First-principles data

1. At3FrGe (R3m, No. 160): r2SCAN+rVV10 mean net atomic charge of Fr from Bader analysis 0.83 e, mean net atomic charge of Ge from Bader analysis 0.51 e, mean net atomic charge of At from Bader analysis -0.45 e
2. HgGaAlTe4 (mercury gallium aluminum telluride) (I-4, No. 82): r2SCAN+rVV10 mean net atomic charge of Hg from Bader analysis 0.15 e, mean net atomic charge of Ga from Bader analysis 0.70 e, mean net atomic charge of Al from Bader analysis 1.98 e, mean net atomic charge of Te from Bader analysis -0.71 e
3. La-Zn-Al compound LaZnAl (Imma, No. 74): r2SCAN mean net atomic charge of La from Bader analysis 1.09 e, mean net atomic charge of Zn from Bader analysis -0.73 e, mean net atomic charge of Al from Bader analysis -0.35 e
4. LaTiPt2Cu (I-4m2): r2SCAN mean net atomic charge of La from Bader analysis 1.59 e, mean net atomic charge of Ti from Bader analysis 1.49 e, mean net atomic charge of Pt from Bader analysis -1.48 e, mean net atomic charge of Cu from Bader analysis -0.13 e